r²SCAN predicts that VTiN2 (R-3m) has a formation energy of -1.62 eV per atom.
r²SCAN gives Co4Mn3Si (I4/mmm) a formation energy of -0.30 eV per atom.
r2SCAN+rVV10 gives Mg2Nd2Ba2H (I-4) a formation energy of -0.15 eV per atom.
r2SCAN+U gives NiBiLaGeO6 (R3) a formation energy of -2.16 eV per atom.
r²SCAN gives Cd3V10C5 (P-3m1) a formation energy of -0.43 eV per atom.
r²SCAN predicts that Rb7Ti8O20 (P21/m) has a formation energy of -2.85 eV per atom.
r²SCAN gives Be4SrO5 (P2_1/c) a formation energy of -2.92 eV per atom.
r2SCAN+U predicts that V3Ba5O13 (P-3) has a formation energy of -3.00 eV per atom.
r²SCAN predicts that NaLa(CN2)2 (I422) has a formation energy of -0.80 eV per atom.
r2SCAN+U predicts that Mn2Si(P2O7)2 (C2/c) has a formation energy of -2.53 eV per atom.
r²SCAN gives AlAc2La2N3 (I4mm) a formation energy of -1.15 eV per atom.
HSE06+D3 predicts that CdNa2SiSe4 (C2) has a formation energy of -0.89 eV per atom.
PBEsol gives TiBe2Sr4BaN6 (P4/nmm) a formation energy of -1.02 eV per atom.
r²SCAN predicts that perovskite potassium magnesium fluoride has a formation energy of -3.58 eV per atom.
r²SCAN gives L10 CdPd a formation energy of -0.46 eV per atom.
HSE06 gives AlBe2CuSe4 (I-4) a formation energy of -0.86 eV per atom.
r2SCAN+rVV10 gives BaLi2Si (Pmmn) a formation energy of -0.34 eV per atom.
r²SCAN gives GaCrB (Cmcm) a formation energy of -0.14 eV per atom.
r²SCAN gives BeSi4O9 (C2) a formation energy of -3.00 eV per atom.
r²SCAN predicts that KLa3S2F6 (P4mm) has a formation energy of -3.69 eV per atom.
r2SCAN+rVV10 predicts that Bi2Se (P-3m1) has a formation energy of -0.23 eV per atom.
r²SCAN gives TaAlN2 (P6_3mc) a formation energy of -1.22 eV per atom.
r²SCAN predicts that Mo3CH3 (P3m1) has a formation energy of 0.00 eV per atom.
r2SCAN+U+rVV10 predicts that Mo3MgF20 (P-1) has a formation energy of -2.67 eV per atom.
r²SCAN predicts that HfNTe (P2/c) has a formation energy of -1.33 eV per atom.
r²SCAN predicts that Pt2CsSi2 (I4/mmm) has a formation energy of -0.54 eV per atom.
r²SCAN predicts that Lu2AgGa (Fm-3m) has a formation energy of -0.49 eV per atom.
r2SCAN+rVV10 gives CsBa16O16 (Cmmm) a formation energy of -2.65 eV per atom.
r²SCAN gives ZnSCl2 (R3) a formation energy of -0.99 eV per atom.
HSE06 predicts that Y2Hf2O7 (Ama2) has a formation energy of -3.67 eV per atom.
r2SCAN+U predicts that Ta2RuO6 (P4_2/mnm) has a formation energy of -2.62 eV per atom.
r2SCAN+rVV10 gives K2Rh3Te6 (C2/m) a formation energy of -0.63 eV per atom.